compound, system, method, remark, result
free-standing rutile (P42/mnm) TiO2(100) slab with 6 cation layers, "in-plane lattice relaxed, with areas as cut, bare", LDA on r2SCAN+rVV10 geometries, not checked against measurements, specific surface energy (mean of both faces) 1.04 J m-2; size of the vacuum-level shift from one face to the other 0.01 eV
gaseous TaF5(NMe3), name: pentafluoro(trimethylamine)tantalum, binary-encounter-Bethe (BEB) theory on Hartree-Fock orbitals with an ωB97M-V threshold, not checked against measurements; Hartree-Fock's electronic state may differ from DFT's, total electron impact ionisation cross-section at 12 eV 0.0492 Å²; total electron impact ionisation cross-section at 15 eV 0.311 Å²; total electron impact ionisation cross-section at 20 eV 2.35 Å²; total electron impact ionisation cross-section at 30 eV 7.85 Å²; total electron impact ionisation cross-section at 50 eV 13.7 Å²; total electron impact ionisation cross-section at 70 eV 15.9 Å²
Rh(CH3NC(CH3)NCH2)(CO)2* → Rh(CO)2* + CH3NC(CH3)NCH2* on Rh(111), -, rev-vdW-DF2, this method puts whole depositions too far uphill; a bond is so stretched that an adsorbate may be little more than its pieces; a ligand is bound by another atom than usual, energy of reaction with all species adsorbed separately -0.20 eV
hydroxylated m-ZrO2(-111) slab carrying 4.5 bridging OH per nm², "reaction O-H* + Mo(NtBu)2(NMe2)2 → O-Mo(NtBu)2(NMe2)* + HNMe2 (Mo(NtBu)2(NMe2)2 = bis(tert-butylimido)bis(dimethylamido)molybdenum), 1.33 nm² cell", rev-vdW-DF2//r2SCAN+rVV10, r2SCAN+rVV10 missed its lab check on barriers; a lower path may exist, energy of the transition state with respect to the separated reactants -1.12 eV
a free-standing (111) film of 5 cation layers cut from polar orthorhombic (Pca21) Hf0.5Zr0.5O2, "polar axis c, Hf and Zr in alternate planes, with 1 NH3 taken up on each face per 45 Å² cell", r2SCAN+rVV10, not checked against measurements; sensitive to the arrangement of H, "vacuum level offset ΔE_vac (positive polar face minus negative polar face) -1.54 eV; ionisation energy change ΔIE from the bare film (bulk band-edge reference, two-face average) -1.24 eV"
isolated neutral B–Rb diatomic system, "lowest electronic state found, spin-unrestricted", scalar-relativistic PBE0, unlike r2SCAN's, excess of α over β electrons at an interatomic distance of 0.25 Å 0.00
gaseous TiCpCl⁺, cation of: chloro(cyclopentadienyl)titanium, ωB97M-V//ωB97X-D3(BJ), -, multiplicity of the electronic ground state 2
clean TiN(100) surface, -, r2SCAN ΔSCF on r2SCAN+rVV10 geometries, "its lab check passed, but had no case like this", "N 1s core-level binding energy of interior atoms in the bulk, relative to EF and calibrated against one experimental line 397.22 eV"
gas-phase dissociative ionization e⁻ + TiCpCl3 → TiCpCl2⁺ + Cl + 2 e⁻, -, B2GP-PLYP-D3(BJ)//ωB97X-D3(BJ), not checked against measurements, thermochemical onset at 0 K 11.33 eV
180° wall with an (010) wall plane in the polar o-phase (Pca2_1) of Hf0.5Zr0.5O2, "with the tetragonal pattern kept and the polar layers in register, cations ordered in planes that alternate along c", r2SCAN+rVV10, -, mean bond distance around Hf atoms in the domain interior 2.144 Å; mean bond distance around Zr atoms in the domain interior 2.159 Å; mean bond length dav of Hf in the domain-wall layer 2.156 Å; mean bond length dav of Zr in the domain-wall layer 2.182 Å; d_mean(Hf) at the domain-wall-motion transition state 2.202 Å; d_mean(Zr) at the domain-wall-motion transition state 2.212 Å
cyclo[CH2CH2CH2CH2CH]* + * → cyclo[CH2CH2CH2CHCH]* + H* over Ni(111), -, harmonic transition-state theory on RPBE//rev-vdW-DF2, -, decadic logarithm of the forward rate coefficient in s⁻¹ at 200 °C 11.7; decadic logarithm of the forward rate coefficient in s⁻¹ at 300 °C 11.9; decadic logarithm of the forward rate coefficient in s⁻¹ at 400 °C 12.1; base-10 logarithm of the per-site reverse rate constant in s⁻¹ at 300 °C and unit coverages 7.7
layered hexagonal (held flat) GaN with Si on 12.5% of the cation sites and compensating vacancies on 4.17% of the cation sites, "stress-free, one quasi-random Ga40Si6N48 cell", HSE06 on r2SCAN+rVV10 geometries, not checked against measurements, energy relative to the wurtzite phase 434.0 meV per formula unit
amorphous InGaZnO4 (cooled at 3 K/ps), "In atom (neighbours O at 2.04, 2.11, 2.20 and 2.27 Å; nearest metal In at 3.09 Å; 2.08 Å from the defect) with the most spin in its sphere at an O vacancy (charge +1; the missing O was bonded to 3 In; nearest metals In at 2.1 Å, In at 2.2 Å, In at 2.3 Å, Zn at 2.9 Å and Ga at 3.4 Å)", LAK on r2SCAN geometries, not checked against measurements; a learned potential made the glass; the isotropic part lacks core polarization; this form is never the stable one in HSE06, ¹¹⁵In Fermi contact hyperfine coupling 2513 MHz; smallest-magnitude principal value of the ¹¹⁵In hyperfine tensor 2454 MHz; A_mid(¹¹⁵In) (hyperfine principal value of intermediate magnitude) 2458 MHz; largest-magnitude principal value of the ¹¹⁵In hyperfine tensor 2627 MHz
SrIrO3/t-PbTiO3 (P4mm)/SrIrO3 (001) junction with SrO-terminated electrodes at zero bias (short circuit), "17 cation planes thick, ending in TiO2, cubic perovskite SrIrO3 strained to fit the film, abrupt single-domain model, planes counted from the interface that the polarization points away from", r2SCAN+rVV10, not checked against measurements, "layer-projected DOS at the Fermi energy, cation layer 7 1.5e-07 per eV per cation; layer-projected DOS at the Fermi energy, cation layer 8 3e-08 per eV per cation; layer-projected DOS at the Fermi energy, cation layer 9 6.8e-08 per eV per cation; layer-projected DOS at the Fermi energy, cation layer 10 1.6e-07 per eV per cation; layer-projected DOS at the Fermi energy, cation layer 11 7.3e-07 per eV per cation; layer-projected DOS at the Fermi energy, cation layer 12 1.5e-06 per eV per cation"
fluorinated rutile SnO2(110) surface with F coverage of 9.3 nm⁻², "reaction Sn* + 4 F* + 3 HCl(g) → Sn vacancy + SnFCl3(g) + 3 HF(g) at a top Sn atom (originally bonded to 5 O and 1 F), 1.29 nm² cell", ωB97M-V//r2SCAN+rVV10, r2SCAN+rVV10 missed its lab check on which materials etch; sensitive to the slab's thickness, overall reaction energy per atom removed 4.76 eV
free-standing (110) film of 11 cation layers cut from zinc blende (F-43m) GaN, "indexed on a 4.5 × 4.5 × 4.5 Å cell, bare", r2SCAN on r2SCAN+rVV10 geometries, not checked against measurements, "specific surface energy (mean of both faces) 2.03 J m-2; total energy minus that of bulk wurtzite (B4, P63mc) 343.6 meV per cation; energy of the crystal that it was cut from relative to the bulk wurtzite (P63mc) phase 13.8 meV per cation; size of the vacuum-level shift from one face to the other 0.00 eV"